Computed values

r²SCAN+D4 gives InGa₅Te₆ (Cm) an electron effective mass of 0.22 m_e.
DFT-r2SCAN predicts that scandium aluminate (R3c) (remark: doubtful) has an electron effective mass of 2.71 m_e.
DFT-r2SCAN predicts that a two-dimensional structure of palladium thiophosphate (P-3m1) (3 ML) has an electron effective mass of 1.91 m_e.
DFT-r2SCAN predicts that HgZnSeTe (P3m1) (remark: doubtful: the gap is so narrow that the bands may be inverted) has an electron effective mass of 0.03 m_e.
DFT (LDA) predicts that ordered HfSe₀.₅S₁.₅ (Cm) (remark: doubtful) has an electron effective mass of 0.48 m_e.
DFT-PBE predicts that Al₅InP₂As₃Sb (P1) has an electron effective mass of 0.14 m_e.
DFT (LDA) predicts that a two-dimensional structure of 3R-molybdenum disulphide (R3m) (2 ML) (remark: doubtful) has an electron effective mass of 0.76 m_e.
DFT-PBE predicts that ordered Ba₀.₅Sr₀.₅F₂ (R-3m) has an electron effective mass of 0.50 m_e.
DFT-PBE predicts that ScGaO₃ (C2/m) has an electron effective mass of 0.43 m_e.
SCAN gives CdHgZr₂S₆ (R32) an electron effective mass of 0.43 m_e.
PBE+D3(BJ) gives In₅GaSe₅S (Cm) an electron effective mass of 0.09 m_e.
DFT (LDA) predicts that ScAl2Ga3As6 (P31m) has an electron effective mass of 0.08 m_e.